Calculated properties

Within PBEsol, Lu2FeCoC2 (lutetium iron cobalt carbide) in P42/mcm, No. 132 is found to have a G of 77 GPa and a Young's modulus (Y) of 197 GPa.

the Y-Pt-Al compound YPtAl in P-6m2, No. 187 was studied in the RPA on two polymorphs (on r2SCAN's orbitals), where its RPA energy relative to the other polymorph equals 170 meV atom⁻¹.

Within r2SCAN, a (20-21)-oriented surface of YMn3B2 (yttrium manganese boride) in P6/mmm, No. 191 is found to have a γ_surf of 2.03 J/m2.

Within r2SCAN+U+rVV10, CsFeTi2O6 (cesium iron titanium oxide) in Immm, No. 71 is found to have a maximum local magnetic moment of 3.89 μB, a net magnetization of 0.00 T and a ferromagnetic stabilization energy relative to the lowest competing magnetic order of -75 meV per magnetic atom.

Within r2SCAN+rVV10, rhombohedral perovskite CsGeBr3(11-20) is found to have an ionisation energy of 5.51 eV.

CeBN in Cmcm was studied in r2SCAN (remark: the magnetic order is undecided), where its maximum local magnetic moment equals 0.22 μB, its net magnetization equals 0.00 T, its magnitude of the spin polarisation of the Fermi-level density of states equals 0.00 % and its ferromagnetic stabilization energy relative to the lowest competing magnetic order equals 0.0 meV per magnetic atom.

Within r2SCAN+rVV10, Al2GeSiTe6 in R3 is found to have a formation enthalpy of -0.21 eV/atom.

ZrWS5 (zirconium tungsten sulfide) in Pmn21, No. 31 was studied in r2SCAN+rVV10, where its volume per atom equals 19.9 Å3/atom.

Within r2SCAN+rVV10, Cr2SiSe5 in P21/m (remark: the magnetic order is undecided) is found to have a maximum local magnetic moment of 2.91 μB, a net magnetization of 0.00 T and a ferromagnetic stabilization energy relative to the lowest competing magnetic order of -0.7 meV per magnetic atom.

NiTeO4 in Pnc2 was studied in r2SCAN+U, where its maximum local magnetic moment equals 1.70 μB, its net magnetization equals 0.00 T and its ferromagnetic stabilization energy relative to the lowest competing magnetic order equals -13 meV per magnetic atom.

Within r2SCAN+rVV10, Mg3(BO3)(OH)3 in P-6m2 is found to have a crystal density of 1.74 g/cm^3, an E_hull (compound itself excluded from the hull) of 171 meV atom⁻¹ and a cohesive energy of the solid of 4.93 eV/atom.

A (11-20)-oriented surface of Pm3Sc3Tl2C2 (promethium scandium thallium carbide) in R-3m, No. 166 was studied in r2SCAN, where its γ_surf equals 1.30 J/m2.

Within HSE06, Ti5O8 (titanium oxide) in P1, No. 1 is found to have a formation enthalpy of -2.95 eV/atom.

Within r2SCAN+DMFT at 600 K, paramagnetic, Sr2MnGeO6 in Fm-3m, No. 225 (double counting: following, kelvin: 600) is found to have a DMFT gap in the paramagnetic phase of 2.3 eV, a largest long-time local moment (z component, paramagnetic DMFT) of 2.94 μB and a largest DMFT instantaneous on-site magnetic moment (z component) of 3.13 μB.

Cr2Nb11O8 (chromium niobium oxide) in I4/mmm, No. 139 was studied in PBEsol, where its crystal density equals 7.51 g/cm^3, its E_hull (compound itself excluded from the hull) equals 89 meV atom⁻¹ and its total DOS at the Fermi energy equals 0.59 per eV per atom.

Within PET-OMat, harmonic, on a structure that the potential relaxed and DFT didn't, CoPt2IrTe6 in P2/m is found to have a minimum optical mode frequency at Γ from a machine-learning force field (MLFF, imaginary modes negative) of -76 cm^-1, a ML-potential frequency of the top Gamma-point phonon excluding the LO shift of 269 cm^-1, a lowest cell-doubling zone-boundary phonon frequency (MLIP, imaginary modes shown as negative) of -104 cm^-1, a wavenumber of the largest imaginary mode from a machine-learned force field (written as negative, 0 if absent) of -104 cm^-1 and a highest phonon frequency from a machine-learned interatomic potential of 277 cm^-1.